Simulation summary

crystal	space group	case	method	remark	result
Mg2Au4AgZn	P4/mmm	Cu substituting for Mg (14-fold site), 1 in 8	DFT (r2SCAN)	-	mean dopant–neighbour distance over the 14 closest atoms 3.002 Å; lattice volume change on a per-atom basis -0.985 %
Mg₄YAu₅	P4/mmm	Ga incorporated on the Au sublattice (Ga_Au) (site 1 of 3), substitution level 1/20	DFT (r2SCAN)	-	mean dopant–neighbour distance over the 14 closest atoms 3.048 Å; lattice volume change on a per-atom basis 0.265 %
A15 Nb3Ge	Pm-3n	Mg substituting for Nb, 16.7% Mg	DFT (r2SCAN)	-	mean dopant–neighbour distance over the 14 closest atoms 3.019 Å; lattice volume change on a per-atom basis 1.321 %
LaPd₄Zn₈	C2/m	Ni incorporated on the Zn sublattice (Ni_Zn) (14-fold site), substitution level 1/16	DFT (r2SCAN)	doubtful: the cells may differ in a second way, such as a distortion that only some of them made, so their differences needn't come from the stated change	mean dopant–neighbour distance over the 14 closest atoms 2.955 Å